Simulation summary

## C₂H₆ adsorbed on the Ir(100) surface
rev-vdW-DF2 results
change in zero-point vibrational energy (ZPVE) upon adsorption: -0.03 eV
q_Bader(ads): 0.03 e
work function change upon adsorption at one adsorbate per 1.19 nm²: -0.36 eV
highest adsorbate normal-mode frequency (harmonic approximation): 3019 1/cm

## NH₃ on the Al-terminated (110) surface of D0₂₃ ZrAl₃
rev-vdW-DF2 results
change in zero-point vibrational energy (ZPVE) upon adsorption: 0.1 eV
q_Bader(ads): -0.05 e
work function change upon adsorption at one adsorbate per 1.47 nm²: -0.60 eV
highest adsorbate normal-mode frequency (harmonic approximation): 3415 1/cm